Q: What does PET-OMat-S (machine-learned potential) give for trigonal Al3 Cu2 Mo3 (P3m1)?
A: The shear modulus (Hill average) is 48.15 GPa, the Young's modulus (Hill average) is 129.4 GPa, the elastic constant C11 is 212.8 GPa, the elastic constant C12 is 141.5 GPa, the elastic constant C13 is 66.39 GPa and the elastic constant C33 is 267.2 GPa.

Q: What does r²SCAN give for tetragonal Au2 Ru1 Y3 (P4/mmm)?
A: The resistivity times mean free path, ρλ (along c) is 12.34 10⁻¹⁶ Ω m².

Task: estimate the MACE-MPA-0 (machine-learned potential) result for hexagonal As1 Ni1 Ta1 (P6̄2m).
Answer: formation energy -0.4 eV/atom

Q: What does SCAN give for trigonal Al2 In2 P1 Sb3 (P3m1) (on the lattice of In2Al2PAs3)?
A: The density of states within about 0.2 eV of the Fermi level is 0.113 states/eV per atom.